According to GGA-PBEsol, RuW2N3 (ruthenium tungsten nitride) [Cm] has a room-temperature resistivity of 45.9 μΩ·cm.